First-principles data

1. N dangling bond (backed by two Si) near the interface of Si₂N₂O on Si(001), 0.9 Å into the amorphous Si2N2O from interface 1, total charge +1, reaction: N-H + H in a bond of the channel → bare N + H2: HISS (remark: one path at one site in one model; the atom ends bonded to another, not bare; an end point may not be fully relaxed; the path dips below its start; not checked against measurements) reaction energy, ΔE 0.64 eV
2. a-InGaZnO (In:Ga:Zn = 2:1:3), O atom (bonded to 2 In and 1 Zn at 1.92 to 2.06 Å), pristine structure from quench run 1: r2SCAN meta-GGA (remark: such values missed their lab check; a learned potential made the glass) oxygen-17 quadrupolar coupling C_Q 5.13 MHz, EFG asymmetry parameter η 0.41
3. KNbO₃ with the perovskite structure, (001) epilayer, -1% equibiaxial strain, Cm symmetry, pseudocubic axes chosen so that a ≤ b: PBEsol on r2SCAN+rVV10 geometries (remark: not checked against measurements; functionals give different space groups) mean O Born charge Z* parallel to a -3.27 e, mean Born charge of oxygen in the b direction -3.27 e, mean cc component of the Born effective charge tensor of O -2.74 e
4. the gas-phase dissociation InMe3(PH3)⁺ → InMe2(PH3) + CH3⁺: ωB97M-V//ωB97X-D3(BJ) (remark: not checked against measurements) ΔE_diss(0 K) 4.93 eV
5. clean Si(100)-p(2×2) buckled-dimer surface after addition of 5.1 HCl per nm², recoil ejection of SiHCl from the surface, SiHCl recoiling as a unit along the outward normal, bound to the surface by 2 Si–Si bonds, its Si initially 1.93 Å below the uppermost atom, 1.18 nm² supercell at 0 K: r2SCAN molecular dynamics (remark: not checked against measurements) residual outward E_trans of escaped SiHCl (est., E_recoil = 6.046 eV) 0.03 eV, residual outward E_trans of escaped SiHCl (est., E_recoil = 6.379 eV) 0.40 eV
6. gas-phase ligand exchange Rh(MeCp)(chd) + AlH3 → RhH(chd) + AlH2(MeCp), chd: 1,3-cyclohexadiene: PBE0-D3(BJ)//ωB97X-D3(BJ) (remark: not checked against measurements) molar reaction enthalpy ΔrH at T = 298 K 147.1 kJ/mol
7. CrB-type NbB, (001) surface orientation, in-plane transport direction orthogonal to [100], no grain boundaries, purely diffuse surface scattering: r2SCAN + a Boltzmann size-effect model (remark: not checked against measurements; its bulk resistivity comes from a calculation that missed its lab check) 295 K resistivity of a square nanowire, 5 nm × 5 nm cross-section 32.1 μΩ·cm, 295 K resistivity of a square nanowire, 10 nm × 10 nm cross-section 20.5 μΩ·cm, 295 K resistivity of a square nanowire, 20 nm × 20 nm cross-section 14.6 μΩ·cm
8. a-InGaZnO (In:Ga:Zn = 2:2:1), O atom (bonded to 2 In and 1 Ga; 3.40 Å from the defect) at interstitial H (charge +1; as a hydroxyl; nearest metals Ga at 2.5 Å, Zn at 2.6 Å, In at 2.8 Å, In at 2.8 Å and In at 3.0 Å): r2SCAN meta-GGA (remark: such values missed their lab check; a learned potential made the glass) oxygen-17 quadrupolar coupling C_Q 4.97 MHz, EFG asymmetry parameter η 0.51